## Pd2Ga2Al (P-3m1), (10-10) surface, 11.0 Å film
PET-OMat-S (machine-learned potential) results
surface energy: 1.24 J/m2

## RbAgInCl6 (rubidium silver indium chloride) (C2, No. 5), (1 0 0) surface, 13.8 Å thick
r²SCAN results
surface energy: 0.14 J/m2

## U-Fe-Sn compound U2Fe2Sn (P4/mbm, No. 127), (1 0 0) surface, 10.8 Å thick
DFT-LDA results
remark: doubtful: it includes the strain energy of another functional's geometry
surface energy: 1.89 J/m2

## Ti6CSb2(1 1 1) surface (Fm-3m, No. 225), 9.6 Å thick
r²SCAN results
surface energy: 1.43 J/m2

## MgTe (magnesium telluride) (Pmmn, No. 59), (0 1 0) surface, 21.0 Å thick
PET-OMat-S (machine-learned potential) results
surface energy: 0.22 J/m2

## Sr2FeMoO6 (strontium iron molybdenum oxide) (I4/m, No. 87), (1 0 0) surface, 8.3 Å thick
GGA-PBEsol results
surface energy: 1.11 J/m2

## Ag5Al (P-62m), (10-10) surface, 8.6 Å film
HSE results
remark: doubtful: it includes the strain energy of another functional's geometry
surface energy: 0.94 J/m2

## Mg4ZnSn3 (P4/mmm), (110) surface, 9.1 Å film
HISS results
remark: doubtful: it includes the strain energy of another functional's geometry
surface energy: 0.55 J/m2

## NiIn2 (Fddd), (010) surface, 9.4 Å film
r²SCAN+rVV10 results
surface energy: 1.03 J/m2

## WTiSiC3(11-20) surface (P3m1, No. 156), 6.3 Å thick
HSE results
remark: doubtful: it includes the strain energy of another functional's geometry
surface energy: 2.01 J/m2

## YCoGe2 (yttrium cobalt germanide) (Cmcm, No. 63), (1 0 0) surface, 10.2 Å thick
DFT-LDA results
remark: doubtful: it includes the strain energy of another functional's geometry
surface energy: 1.72 J/m2

## MgHg2Te3 (magnesium mercury telluride) (Cc, No. 9), (0 1 0) surface, 20.6 Å thick
HSE results
surface energy: 0.23 J/m2

## BaAgSi (barium silver silicide) (P6_3/mmc, No. 194), (11-20) surface, 10.9 Å thick
GGA-PBEsol results
surface energy: 0.84 J/m2

## Fe-Pt-Pd-Ni compound Fe2PtPdNi2 (P4/mmm, No. 123), (1 0 1) surface, 5.1 Å thick
HSE results
remark: doubtful: it includes the strain energy of another functional's geometry
surface energy: 1.70 J/m2

## M-type TbTaO4(0 1 0) surface, 5.5 Å thick
GGA-PBEsol results
surface energy: 1.41 J/m2

## NbSiSb(1 0 1) surface (P4/nmm, No. 129), 6.6 Å thick
r²SCAN results
surface energy: 1.67 J/m2

## KPbF2Br (Cmcm), (110) surface, 10.8 Å film
DFT-LDA results
remark: doubtful: it includes the strain energy of another functional's geometry
surface energy: 0.31 J/m2

## CdAs2 (cadmium arsenide) (P2_1/c, No. 14), (0 0 1) surface, 4.1 Å thick
PET-OMAD-S (machine-learned potential) results
surface energy: 0.42 J/m2

## Hg2Zn3S2Te3 (Imm2), (010) surface, 4.2 Å film
r²SCAN results
surface energy: 0.20 J/m2

## Rh2Pt (I4/mmm), (100) surface, 6.8 Å film
HSE results
remark: doubtful: it includes the strain energy of another functional's geometry
surface energy: 2.35 J/m2

## SrCo2N2 (I4/mcm), (100) surface, 12.0 Å film
r²SCAN+rVV10 results
surface energy: 2.32 J/m2

## Hf3Zn2 (P4/mmm), (110) surface, 9.1 Å film
GGA-PBEsol results
surface energy: 1.93 J/m2

## Y-Rh-Sn compound YRh2Sn (P6_3/mmc, No. 194), (10-10) surface, 11.5 Å thick
GGA-PBEsol results
surface energy: 1.82 J/m2

## TlCdBr3 (thallium cadmium bromide) (Pnma, No. 62), (0 1 0) surface, 4.1 Å thick
PET-OMAD-S (machine-learned potential) results
surface energy: 0.10 J/m2